Computed values

Al2AsSb (Pm), Zn substituting for Al (site 1 of 6), 1 in 12 by DFT-PBEsol → substitution energy E_sub 0.61 eV
KHgC2N2I (Cmcm, orthorhombic), substitutional rubidium impurity at the potassium site, 1/6 substitution by r2SCAN+rVV10 → substitution energy E_sub -0.11 eV
W13Cr3 (Amm2, orthorhombic), substitutional hafnium impurity at the tungsten site (site 2 of 7), 1/26 substitution by r2SCAN+rVV10 → substitution energy E_sub 0.05 eV
pyrochlore Ca2Nb2O7, substitutional tin impurity at the niobium site, 1/8 substitution by DFT (r2SCAN) → substitution energy E_sub 5.16 eV
BaSi2 (R-3m), La substituting for Ba, 1 in 8 by PBEsol+D3(BJ) (remark: doubtful: it includes the strain energy of another functional's geometry) → substitution energy E_sub -0.39 eV
SrAg2S2 (P-3m1, trigonal), substitutional lead impurity at the strontium site, 1/9 substitution by hybrid DFT (HSE06) → substitution energy E_sub 3.65 eV
ordered In0.5Al0.5Sb (R3m, rhombohedral), substitutional lead impurity at the indium site, biaxial ε∥ = -1% in (0001) ({111} in cubic indices), 1/7 substitution by SevenNet-0 (machine-learned potential) → substitution energy E_sub 0.48 eV
Hf2ZnC (P63/mmc, hexagonal), substitutional silicon impurity at the carbon site, 1/8 substitution by optPBE-vdW (remark: doubtful: it includes the strain energy of another functional's geometry) → substitution energy E_sub 3.21 eV
K2AuMnBr6 (P-1, triclinic), substitutional cesium impurity at the potassium site, 1/6 substitution by PET-OMat-S (machine-learned potential) → substitution energy E_sub -0.28 eV
Pt2Al3 (P-3m1, trigonal), substitutional tantalum impurity at the aluminum site (6-fold site), 1/18 substitution by DFT-PBEsol → substitution energy E_sub 2.33 eV
HgZnSe2 (P3m1), Ga substituting for Zn (site 4 of 4), 1 in 12 by r2SCAN+SOC (remark: doubtful: it includes the strain energy of another functional's geometry) → substitution energy E_sub 1.20 eV
Sn3Ge4Si5 (Pm, monoclinic), substitutional lead impurity at the silicon site (site 3 of 5), 1/10 substitution by hybrid DFT (HSE06) (remark: doubtful: it includes the strain energy of another functional's geometry) → substitution energy E_sub 0.73 eV
Ba3SrPt2O9 (P-3m1, trigonal), substitutional cesium impurity at the barium site (9-fold site), 1/6 substitution by DFT (r2SCAN) → substitution energy E_sub 4.41 eV
TiTaC (R3m, rhombohedral), substitutional tin impurity at the tantalum site (site 1 of 2), 1/8 substitution by AM05 (remark: doubtful: it includes the strain energy of another functional's geometry) → substitution energy E_sub 2.67 eV
Cd5ZnSe5Te (Pmm2, orthorhombic), substitutional thallium impurity at the cadmium site (site 5 of 5), 1/10 substitution by DFT (r2SCAN) (remark: doubtful) → substitution energy E_sub 1.37 eV
CaMgNiGe2 (I-4m2, tetragonal), substitutional zirconium impurity at the calcium site, 1/5 substitution by WC (remark: doubtful: it includes the strain energy of another functional's geometry) → substitution energy E_sub 0.36 eV